AlNbO4 (space group P2/c, #13), +2% biaxial strain in (100), no Poisson relaxation | PBEsol (remark: without LO-TO splitting) | highest-frequency Γ mode without LO–TO splitting: 792 cm⁻¹
NbVC (space group P2_1/m, #11) | HSE06 | frequency of the lowest Γ-point optical mode (negative values denote imaginary frequencies): 166.0 cm⁻¹